Hf<sub>0.5</sub>Zr<sub>0.5</sub>O<sub>2</sub>-on-SiO<sub>2</sub> dielectric stack on the (001) surface of silicon, Si atom (bonded to 1 O at 1.64 Å and 2 Si at 2.33 to 2.34 Å; 0.0 Å from the defect's centre; 0.5 Å into the Si from the Si/SiO2 interface at the channel's lower face) at a Si dangling bond (backed by two Si and one O) (charge 0; spin moment 1 μB; 0.5 Å into the Si from the Si/SiO2 interface at the channel's lower face) in a stack
functional: HSE06
remark: one small model of the interface
ground-state intrinsic atomic orbital (IAO) charge on the silicon atom: 0.53 e

SiO<sub>2</sub>/Si(001), Si atom (bonded to 3 O at 1.61 to 1.62 Å and 1 B at 2.09 Å; bonded to the added B; 0.3 Å into the Si from the interface) at a Si dangling bond (backed by three Si, a model of the Pb1 centre) with B in place of the Si (charge 0; 1.1 Å into the Si from the interface) in a stack
functional: HSE06
remark: one small model of the interface
ground-state intrinsic atomic orbital (IAO) charge on the silicon atom: 1.55 e

1L MoS<sub>2</sub> covered by amorphous SiO<sub>2</sub>, Si atom (bonded to 4 O at 1.58 to 1.76 Å; 2.3 Å from the defect's centre; 2.9 Å into the amorphous SiO2 from the interface) at an O vacancy (charge +2; 2.7 Å into the amorphous SiO2 from the interface) in a stack
functional: HSE06 on HSE06+D3(BJ) geometries
remark: one small model of the interface; atoms move off their sites; not converged with the cell's size
ground-state intrinsic atomic orbital (IAO) charge on the silicon atom: 1.84 e

HfO<sub>2</sub>-on-SiO<sub>2</sub> dielectric stack on the (001) surface of silicon, Si atom (bonded to 4 Si at 2.34 to 2.38 Å; 2.7 Å from the defect's centre; 1.8 Å into the Si from the Si/SiO2 interface at the channel's upper face) at interstitial H (charge -1; 0.9 Å into the Si from the Si/SiO2 interface at the channel's upper face) in a stack
functional: HSE06
remark: one small model of the interface
ground-state intrinsic atomic orbital (IAO) charge on the silicon atom: -0.17 e

monoclinic HfO2(001) on amorphous SiO2, Si atom (bonded to 1 H at 1.50 Å and 3 O at 1.61 to 1.63 Å; bonded to the added H; 1.1 Å into the amorphous SiO2 from the interface) at interstitial H (charge -1; 0.5 Å into the amorphous SiO2 from the interface) in a stack
functional: HSE06
remark: one small model of the interface
ground-state intrinsic atomic orbital (IAO) charge on the silicon atom: 1.62 e